First-principles data

compound, case, method, remark, "forward-switching intrinsic Ec, from the steepest gradient of the energy–polarization path [MV/cm]", "intrinsic coercive field from the maximum slope of the switching path, backward [MV/cm]"
polar orthorhombic HfO₂ (space group Pca2_1) with 3.12% of the cations replaced by Al and 3.12% by Ta, "stress-free, one quasi-random Hf30AlTaO64 cell, uniform polarization reversal through the tetragonal structure", DFT (LDA), the same calculation in r2SCAN+rVV10 missed its lab check; the tetragonal structure is distorted; real films switch at far lower fields, 19.9, 19.5
polar orthorhombic Hf₀.₅Zr₀.₅O₂ (space group Pca2_1) with 3.12% of the cations replaced by Gd and 3.12% by Ta, "stress-free, one quasi-random Hf15Zr15GdTaO64 cell, uniform polarization reversal through the tetragonal structure", DFT-PBEsol, the same calculation in r2SCAN+rVV10 missed its lab check; real films switch at far lower fields, 13.2, 13.2
polar orthorhombic (Pca21) ZrO2 with Ge on 6.25% of the cation sites, "(111) film at -1% biaxial strain, one quasi-random Zr30Ge2O64 cell, uniform polarization reversal through the tetragonal structure", DFT-PBEsol, the same calculation in r2SCAN+rVV10 missed its lab check; real films switch at far lower fields, 8.9, 7.9
"polar orthorhombic (Pca21) ZrO2 with La on 3.12% of the cation sites, Gd on 3.12% of the cation sites and compensating vacancies on 1.56% of the O sites", "stress-free, one quasi-random Zr30LaGdO63 cell, uniform polarization reversal with the polar and spacer layers swapping roles", r²SCAN+rVV10, this method missed its lab check; real films switch at far lower fields, 7.7, 6.6